diamond cubic Si, O–B defect pair (O_{i}–B_{Si}), charge -1, C1 but nearly Cs symmetry, local vibrational mode: the highest of 5, an asymmetric Si-O-Si stretch / RPBE at r²SCAN's lattice / ω_harm (64-site cell, 1 k-point): 1077 cm-1
α-cristobalite SiO2(101) with 4.9 single silanols per nm², band of the scissor of SiH2 bonded to two O (one mode per cell) at the reacting site after the step O-SiH3* + H2O → O-SiH2(OH)* + H2 (earlier: SiH3(NiPr2) binds at O-H and loses NiPr2 as HNiPr2), 1.6 nm² cell / rev-vdW-DF2 (remark: such values missed their lab check in r2SCAN+rVV10; the product may have lower forms) / harm. freq.: 943 cm-1